Relaxed structures from a DFT study of interstitial Pd at the 30° Shockley partial in Ge (Fd-3m)

They can include metastable forms and reference structures, such as a clean host or a free molecule. Learned potentials proposed many of the starting structures, and made any amorphous part.

The defect in the dipole's cell (Ge576Pd), relaxed in r2SCAN:
577
Lattice="21.4749 -19.7064 0.976 20.3655 19.7064 -0.8394 0 0 16.0607" pbc="T T T"
Ge 12.51 9.418 -0.342
Ge 28.774 10.246 -0.256
Ge 17.224 6.149 -0.159
Ge 26.5 6.959 -0.157
Ge 19.525 9.417 -0.152
Ge 26.473 9.41 -0.182
Ge 14.852 10.228 -0.232
Ge 14.877 12.694 -0.224
Ge 17.282 3.691 -0.084
Ge 24.194 6.138 -0.114
Ge 19.547 6.959 -0.127
Ge 21.845 10.233 -0.143
Ge 21.852 12.691 -0.124
Ge 17.215 13.512 -0.145
Ge 24.167 13.513 -0.144
Ge 17.275 15.974 -0.073
Ge 24.206 15.97 -0.085
Ge 21.952 2.861 -0.03
Ge 24.255 3.683 -0.046
Ge 19.618 16.805 -0.043
Ge 19.766 -0.41 0.11
Ge 15.201 0.408 0.082
Ge 22.073 0.406 0.106
Ge 17.59 -3.686 0.227
Ge 19.894 -2.866 0.203
Ge 12.937 -0.425 0.158
Ge 12.97 -2.896 0.291
Ge 26.887 -2.869 0.281
Ge 29.329 -6.953 0.425
Ge 10.742 -6.29 0.469
Ge 31.666 -6.095 0.52
Ge 10.738 -3.886 0.463
Ge 31.678 -3.597 0.459
Ge 8.409 -7.026 0.595
Ge 6.142 -2.893 0.699
Ge 34.083 -2.88 0.772
Ge 6.212 -0.408 0.866
Ge 34.421 -0.43 1.039
Ge 3.961 0.43 0.953
Ge 41.31 -0.428 1.076
Ge 39.029 0.418 1.127
Ge 4.231 2.887 1.195
Ge 6.601 3.687 1.278
Ge 6.644 6.153 1.367
Ge 34.579 3.795 1.482
Ge 34.584 6.232 1.534
Ge 8.994 6.935 1.579
Ge 11.339 10.263 1.635
Ge 13.711 6.139 1.748
Ge 29.976 6.986 1.718
Ge 29.95 9.434 1.72
Ge 9.599 -0.645 1.791
Ge 11.436 2.813 1.754
Ge 32.333 2.891 1.778
Ge 13.756 3.674 1.836
Ge 27.679 6.146 1.839
Ge 16.038 6.966 1.83
Ge 16.023 9.432 1.8
Ge 18.356 10.236 1.848
Ge 25.314 10.227 1.831
Ge 25.313 12.678 1.846
Ge 18.463 2.866 1.949
Ge 27.73 3.689 1.906
Ge 20.716 6.138 1.892
Ge 23.029 6.955 1.889
Ge 23.003 9.41 1.864
Ge 18.372 12.697 1.869
Ge 20.7 13.515 1.89
Ge 23.078 16.806 1.944
Ge 25.437 2.86 1.962
Ge 20.777 3.682 1.961
Ge 20.755 15.972 1.955
Ge 16.292 -0.416 2.142
Ge 23.303 -0.413 2.107
Ge 30.196 -0.414 2.102
Ge 11.749 0.387 2.136
Ge 18.592 0.412 2.106
Ge 25.623 0.408 2.096
Ge 18.773 -16.814 2.182
Ge 21.093 -15.985 2.16
Ge 21.138 -13.525 2.243
Ge 21.077 -3.683 2.22
Ge 16.423 -2.872 2.231
Ge 23.393 -2.869 2.23
Ge 32.462 0.447 2.17
Ge 16.532 -12.681 2.306
Ge 23.464 -12.709 2.261
Ge 16.528 -10.231 2.335
Ge 23.478 -10.247 2.296
Ge 18.839 -9.412 2.294
Ge 25.806 -9.438 2.345
Ge 18.816 -6.957 2.283
Ge 25.792 -6.974 2.325
Ge 21.13 -6.14 2.274
Ge 14.13 -3.706 2.295
Ge 28.076 -3.697 2.321
Ge 14.172 -6.16 2.351
Ge 28.119 -6.161 2.404
Ge 9.579 -3.001 2.435
Ge 30.395 -2.86 2.401
Ge 30.486 -10.286 2.511
Ge 11.893 -9.45 2.466
Ge 11.879 -7.012 2.485
Ge 32.826 -6.959 2.569
Ge 7.254 -6.215 2.616
Ge 35.182 -6.185 2.745
Ge 7.276 -3.776 2.654
Ge 35.219 -3.726 2.787
Ge 7.577 0.379 2.797
Ge 37.585 -2.903 2.912
Ge 2.855 -0.427 2.952
Ge 0.58 0.418 2.992
Ge 35.67 0.509 3.01
Ge 37.905 -0.45 3.135
Ge 7.8 2.826 3.268
Ge 35.71 2.955 3.438
Ge 10.175 6.081 3.625
Ge 33.432 7.02 3.572
Ge 10.173 3.585 3.687
Ge 31.137 3.785 3.731
Ge 31.125 6.219 3.723
Ge 12.509 6.941 3.726
Ge 12.509 9.426 3.676
Ge 28.79 10.238 3.746
Ge 26.511 6.964 3.847
Ge 26.481 9.416 3.827
Ge 14.843 10.256 3.794
Ge 14.856 12.734 3.809
Ge 14.953 2.857 3.888
Ge 28.889 2.88 3.921
Ge 17.275 3.684 3.931
Ge 17.218 6.144 3.855
Ge 24.205 6.137 3.894
Ge 19.542 6.958 3.888
Ge 19.524 9.417 3.861
Ge 21.845 10.235 3.871
Ge 21.857 12.695 3.89
Ge 17.206 13.519 3.873
Ge 24.176 13.515 3.868
Ge 17.261 15.979 3.942
Ge 24.224 15.974 3.926
Ge 21.96 2.862 3.978
Ge 24.265 3.681 3.96
Ge 19.606 16.802 3.972
Ge 19.804 -0.412 4.101
Ge 15.079 0.405 4.128
Ge 22.105 0.407 4.088
Ge 29.105 0.431 4.138
Ge 22.216 -16.818 4.164
Ge 17.655 -15.964 4.222
Ge 24.555 -15.99 4.19
Ge 17.597 -3.692 4.238
Ge 19.9 -2.867 4.214
Ge 12.771 -0.452 4.234
Ge 26.788 -0.407 4.153
Ge 17.679 -13.508 4.296
Ge 24.612 -13.531 4.273
Ge 19.992 -12.69 4.262
Ge 26.95 -12.726 4.341
Ge 19.997 -10.233 4.297
Ge 22.317 -9.419 4.301
Ge 15.345 -6.969 4.345
Ge 22.299 -6.959 4.291
Ge 17.651 -6.146 4.292
Ge 24.623 -6.147 4.321
Ge 24.577 -3.686 4.26
Ge 12.973 -2.898 4.311
Ge 26.902 -2.866 4.307
Ge 33.617 -0.37 4.285
Ge 13.063 -10.256 4.438
Ge 26.97 -10.261 4.368
Ge 15.366 -9.419 4.353
Ge 29.296 -6.986 4.443
Ge 29.305 -9.459 4.49
Ge 10.698 -6.165 4.488
Ge 31.619 -6.15 4.54
Ge 10.683 -3.703 4.492
Ge 31.597 -3.683 4.465
Ge 8.407 -7.02 4.605
Ge 33.912 -2.81 4.647
Ge 6.184 -2.924 4.705
Ge 6.402 -0.458 4.82
Ge 4.099 0.407 4.93
Ge 41.283 -0.437 5.115
Ge 39.004 0.406 5.197
Ge 4.254 2.876 5.199
Ge 6.616 3.679 5.274
Ge 6.655 6.148 5.372
Pd 35.958 -0.041 5.456
Ge 34.585 3.822 5.504
Ge 34.595 6.249 5.556
Ge 9.001 6.938 5.591
Ge 32.29 3.038 5.724
Ge 29.947 9.443 5.741
Ge 11.342 10.274 5.654
Ge 11.407 2.795 5.784
Ge 13.701 6.127 5.767
Ge 16.032 6.957 5.843
Ge 29.966 7.001 5.752
Ge 16.022 9.425 5.807
Ge 25.314 10.223 5.843
Ge 13.74 3.655 5.855
Ge 27.716 3.7 5.92
Ge 20.719 6.138 5.902
Ge 27.67 6.154 5.854
Ge 23.032 6.954 5.896
Ge 23.003 9.408 5.875
Ge 18.355 10.235 5.862
Ge 18.373 12.698 5.878
Ge 25.308 12.673 5.864
Ge 20.702 13.516 5.903
Ge 18.469 2.866 5.958
Ge 25.425 2.864 5.98
Ge 20.78 3.682 5.969
Ge 20.755 15.976 5.965
Ge 23.083 16.806 5.952
Ge 16.331 -0.417 6.105
Ge 23.25 -0.418 6.122
Ge 18.622 0.412 6.084
Ge 25.548 0.408 6.109
Ge 18.746 -16.828 6.215
Ge 21.069 -15.982 6.19
Ge 21.071 -3.686 6.235
Ge 16.429 -2.873 6.237
Ge 23.383 -2.872 6.244
Ge 30.312 -0.346 6.228
Ge 32.578 0.679 6.193
Ge 21.128 -13.522 6.265
Ge 16.535 -12.665 6.319
Ge 23.456 -12.702 6.282
Ge 23.477 -10.24 6.314
Ge 18.84 -9.409 6.311
Ge 18.813 -6.956 6.303
Ge 25.801 -6.961 6.347
Ge 21.126 -6.142 6.291
Ge 14.137 -3.709 6.315
Ge 11.581 0.36 6.259
Ge 16.529 -10.219 6.352
Ge 25.808 -9.428 6.365
Ge 11.885 -7.02 6.446
Ge 14.178 -6.163 6.357
Ge 28.133 -6.14 6.427
Ge 28.106 -3.665 6.355
Ge 30.443 -2.816 6.439
Ge 30.489 -10.283 6.526
Ge 11.895 -9.456 6.45
Ge 32.821 -6.946 6.583
Ge 7.248 -6.223 6.635
Ge 9.55 -2.995 6.582
Ge 35.135 -6.05 6.738
Ge 7.256 -3.786 6.7
Ge 35.158 -3.523 6.764
Ge 37.573 -2.883 6.922
Ge 2.899 -0.426 6.924
Ge 7.4 0.414 6.919
Ge 0.61 0.416 6.979
Ge 37.7 -0.429 7.105
Ge 9.536 -0.644 7.256
Ge 7.767 2.847 7.301
Ge 34.771 0.684 7.426
Ge 35.576 2.996 7.558
Ge 10.168 6.085 7.644
Ge 33.425 7.035 7.599
Ge 10.157 3.592 7.708
Ge 12.506 6.941 7.742
Ge 12.51 9.426 7.687
Ge 31.14 3.781 7.772
Ge 31.118 6.22 7.758
Ge 26.474 9.412 7.842
Ge 28.775 10.248 7.757
Ge 14.839 10.272 7.782
Ge 14.848 12.758 7.774
Ge 14.969 2.856 7.899
Ge 28.871 2.901 7.936
Ge 17.284 3.689 7.942
Ge 17.227 6.147 7.865
Ge 24.194 6.139 7.909
Ge 19.55 6.959 7.9
Ge 26.499 6.963 7.863
Ge 19.526 9.418 7.874
Ge 21.847 10.233 7.885
Ge 21.853 12.691 7.904
Ge 17.205 13.517 7.881
Ge 24.169 13.511 7.884
Ge 17.262 15.974 7.947
Ge 24.206 15.968 7.943
Ge 21.949 2.861 7.994
Ge 24.251 3.684 7.976
Ge 19.599 16.812 7.976
Ge 19.76 -0.412 8.126
Ge 26.702 -0.418 8.138
Ge 15.206 0.408 8.109
Ge 22.062 0.406 8.109
Ge 28.976 0.444 8.105
Ge 22.233 -16.818 8.166
Ge 17.577 -16.005 8.245
Ge 24.571 -15.989 8.191
Ge 19.893 -2.867 8.23
Ge 12.941 -0.426 8.187
Ge 17.641 -13.535 8.311
Ge 24.623 -13.528 8.28
Ge 19.964 -12.71 8.281
Ge 19.985 -10.247 8.314
Ge 22.306 -9.429 8.319
Ge 22.291 -6.968 8.306
Ge 24.612 -6.154 8.337
Ge 17.641 -6.141 8.309
Ge 17.59 -3.686 8.255
Ge 24.561 -3.695 8.275
Ge 12.971 -2.897 8.319
Ge 26.88 -2.871 8.321
Ge 26.964 -12.725 8.35
Ge 26.983 -10.253 8.382
Ge 15.36 -9.416 8.371
Ge 15.334 -6.967 8.364
Ge 13.048 -10.228 8.458
Ge 29.32 -9.438 8.506
Ge 29.322 -6.955 8.465
Ge 10.746 -6.297 8.493
Ge 10.741 -3.891 8.49
Ge 31.66 -3.611 8.515
Ge 8.411 -7.026 8.615
Ge 31.657 -6.102 8.564
Ge 6.143 -2.897 8.727
Ge 34.024 -2.815 8.869
Ge 6.213 -0.412 8.898
Ge 3.96 0.429 8.985
Ge 41.221 -0.415 9.075
Ge 38.91 0.448 9.131
Ge 4.235 2.887 9.223
Ge 6.603 3.688 9.308
Ge 6.647 6.154 9.397
Ge 34.2 -0.405 9.498
Ge 34.519 3.858 9.59
Ge 34.562 6.277 9.614
Ge 8.997 6.938 9.611
Ge 11.345 10.266 9.669
Ge 9.604 -0.65 9.822
Ge 11.439 2.812 9.784
Ge 32.242 3.011 9.806
Ge 13.714 6.138 9.775
Ge 16.04 6.97 9.847
Ge 29.942 7.048 9.755
Ge 16.022 9.439 9.807
Ge 29.936 9.477 9.755
Ge 13.759 3.672 9.865
Ge 27.706 3.712 9.94
Ge 20.717 6.138 9.92
Ge 27.661 6.165 9.871
Ge 23.031 6.954 9.917
Ge 23.004 9.409 9.892
Ge 18.357 10.237 9.874
Ge 25.316 10.227 9.859
Ge 18.37 12.697 9.891
Ge 25.314 12.677 9.874
Ge 20.696 13.52 9.913
Ge 18.465 2.865 9.977
Ge 25.416 2.87 9.994
Ge 20.778 3.682 9.989
Ge 20.748 15.98 9.975
Ge 23.072 16.806 9.969
Ge 23.234 -0.416 10.13
Ge 18.598 0.412 10.132
Ge 25.521 0.414 10.117
Ge 18.748 -16.801 10.218
Ge 21.081 -15.987 10.188
Ge 16.297 -0.415 10.17
Ge 30.057 -0.389 10.151
Ge 11.754 0.385 10.166
Ge 21.131 -13.527 10.272
Ge 16.519 -12.674 10.341
Ge 23.459 -12.71 10.29
Ge 23.476 -10.248 10.327
Ge 18.835 -9.412 10.325
Ge 18.811 -6.958 10.314
Ge 21.123 -6.143 10.305
Ge 14.131 -3.703 10.325
Ge 21.067 -3.687 10.25
Ge 16.425 -2.87 10.261
Ge 23.378 -2.871 10.26
Ge 16.524 -10.225 10.367
Ge 25.805 -9.435 10.377
Ge 25.793 -6.972 10.361
Ge 14.173 -6.156 10.381
Ge 28.121 -6.151 10.443
Ge 28.078 -3.685 10.369
Ge 30.397 -2.823 10.447
Ge 30.491 -10.282 10.542
Ge 11.892 -9.444 10.499
Ge 11.88 -7.008 10.516
Ge 9.582 -3.006 10.463
Ge 32.204 0.649 10.478
Ge 32.84 -6.955 10.6
Ge 7.257 -6.221 10.645
Ge 7.278 -3.781 10.682
Ge 35.189 -6.165 10.782
Ge 35.239 -3.699 10.841
Ge 7.58 0.375 10.826
Ge 37.604 -2.898 10.943
Ge 2.822 -0.425 10.966
Ge 0.533 0.42 11.001
Ge 37.884 -0.438 11.163
Ge 35.645 0.427 11.293
Ge 7.802 2.822 11.297
Ge 35.691 2.912 11.487
Ge 33.41 7.058 11.634
Ge 10.174 3.582 11.716
Ge 10.176 6.078 11.654
Ge 12.515 9.418 11.704
Ge 31.092 3.892 11.78
Ge 31.086 6.301 11.76
Ge 12.512 6.935 11.755
Ge 14.854 10.231 11.813
Ge 28.784 10.248 11.793
Ge 14.88 12.698 11.82
Ge 14.955 2.857 11.919
Ge 28.865 2.895 11.947
Ge 17.219 6.147 11.878
Ge 24.2 6.142 11.93
Ge 19.544 6.956 11.917
Ge 26.504 6.972 11.885
Ge 19.524 9.416 11.889
Ge 26.476 9.423 11.863
Ge 21.845 10.236 11.899
Ge 21.855 12.696 11.915
Ge 17.217 13.513 11.903
Ge 24.176 13.514 11.896
Ge 21.954 2.865 12.013
Ge 17.277 3.685 11.959
Ge 24.257 3.687 11.998
Ge 17.277 15.975 11.972
Ge 24.221 15.974 11.952
Ge 19.614 16.805 12.002
Ge 19.792 -0.409 12.14
Ge 22.087 0.411 12.133
Ge 28.894 0.425 12.126
Ge 22.217 -16.818 12.184
Ge 24.558 -15.989 12.214
Ge 19.896 -2.865 12.246
Ge 26.633 -0.414 12.165
Ge 15.085 0.406 12.159
Ge 17.629 -15.964 12.256
Ge 17.668 -13.508 12.326
Ge 24.617 -13.527 12.3
Ge 19.985 -12.697 12.292
Ge 19.992 -10.238 12.327
Ge 22.311 -9.424 12.332
Ge 22.29 -6.966 12.321
Ge 17.65 -6.142 12.323
Ge 17.595 -3.689 12.27
Ge 24.558 -3.697 12.291
Ge 12.974 -2.897 12.342
Ge 26.872 -2.865 12.337
Ge 12.776 -0.451 12.265
Ge 26.957 -12.717 12.369
Ge 26.983 -10.247 12.397
Ge 15.365 -9.411 12.386
Ge 15.344 -6.962 12.377
Ge 24.611 -6.155 12.352
Ge 13.057 -10.228 12.485
Ge 29.323 -9.435 12.52
Ge 29.331 -6.951 12.474
Ge 10.697 -6.161 12.52
Ge 10.683 -3.7 12.523
Ge 31.683 -3.6 12.508
Ge 8.405 -7.013 12.645
Ge 31.67 -6.096 12.567
Ge 6.183 -2.928 12.733
Ge 34.082 -2.856 12.848
Ge 6.394 -0.46 12.84
Ge 4.087 0.406 12.945
Ge 32.304 0.65 13.018
Ge 41.269 -0.43 13.147
Ge 34.456 -0.42 13.226
Ge 39.004 0.421 13.2
Ge 4.253 2.874 13.225
Ge 6.614 3.677 13.301
Ge 6.655 6.147 13.4
Ge 34.586 3.797 13.52
Ge 34.59 6.233 13.591
Ge 9.001 6.935 13.619
Ge 32.297 3.001 13.683
Ge 11.344 10.265 13.681
Ge 11.406 2.793 13.814
Ge 13.702 6.123 13.797
Ge 29.957 7.008 13.814
Ge 16.028 9.412 13.836
Ge 29.944 9.45 13.793
Ge 13.74 3.653 13.886
Ge 20.717 6.139 13.936
Ge 27.662 6.158 13.892
Ge 16.035 6.949 13.872
Ge 23.03 6.956 13.933
Ge 23 9.41 13.908
Ge 18.358 10.23 13.892
Ge 25.311 10.226 13.879
Ge 18.378 12.691 13.911
Ge 25.305 12.675 13.897
Ge 20.705 13.514 13.933
Ge 30.273 -0.361 14.038
Ge 18.467 2.87 13.992
Ge 25.421 2.866 14.018
Ge 20.78 3.684 14.006
Ge 27.713 3.704 13.953
Ge 20.76 15.973 13.996
Ge 23.087 16.806 13.982
Ge 16.332 -0.415 14.143
Ge 18.622 0.416 14.127
Ge 18.766 -16.811 14.231
Ge 21.086 -15.978 14.211
Ge 23.231 -0.417 14.173
Ge 25.522 0.411 14.17
Ge 21.136 -13.519 14.291
Ge 16.531 -12.67 14.35
Ge 23.461 -12.7 14.308
Ge 23.48 -10.238 14.342
Ge 18.837 -9.412 14.341
Ge 18.81 -6.958 14.333
Ge 21.122 -6.144 14.322
Ge 14.137 -3.707 14.348
Ge 21.065 -3.688 14.267
Ge 16.429 -2.871 14.27
Ge 23.375 -2.872 14.277
Ge 11.58 0.359 14.288
Ge 16.525 -10.223 14.382
Ge 25.811 -9.426 14.393
Ge 25.804 -6.961 14.373
Ge 14.178 -6.159 14.391
Ge 28.103 -3.665 14.373
Ge 30.438 -2.806 14.441
Ge 11.887 -9.437 14.492
Ge 11.88 -7.006 14.483
Ge 28.137 -6.137 14.45
Ge 30.492 -10.286 14.554
Ge 32.837 -6.955 14.613
Ge 9.548 -2.994 14.613
Ge 7.245 -6.22 14.674
Ge 7.253 -3.784 14.734
Ge 35.191 -6.184 14.792
Ge 35.248 -3.724 14.844
Ge 2.906 -0.426 14.946
Ge 7.393 0.413 14.943
Ge 37.602 -2.895 14.959
Ge 0.624 0.417 15.003
Ge 37.838 -0.426 15.179
Ge 35.582 0.468 15.2
Ge 9.531 -0.642 15.283
Ge 7.762 2.845 15.33
Ge 35.683 2.928 15.49
Ge 33.428 7.033 15.618
Ge 10.153 3.589 15.737
Ge 10.165 6.082 15.673
Ge 31.192 3.667 15.799
Ge 31.153 6.142 15.773
Ge 12.504 6.936 15.771
Ge 14.967 2.856 15.932
Ge 28.891 2.884 15.954
Ge 26.789 -0.413 16.145
Ge 29.102 0.438 16.08
Ge 22.239 -16.817 16.195
Ge 24.575 -15.988 16.22
Ge 17.633 -15.972 16.265
Ge 17.669 -13.514 16.338
Ge 24.625 -13.527 16.309
Ge 19.985 -12.696 16.309
Ge 19.995 -10.238 16.343
Ge 22.314 -9.421 16.347
Ge 22.297 -6.963 16.334
Ge 17.641 -6.142 16.34
Ge 24.567 -3.689 16.299
Ge 26.966 -12.724 16.379
Ge 26.986 -10.252 16.41
Ge 15.361 -9.419 16.402
Ge 15.335 -6.969 16.395
Ge 24.619 -6.149 16.363
Ge 13.046 -10.228 16.486
Ge 29.324 -9.437 16.532
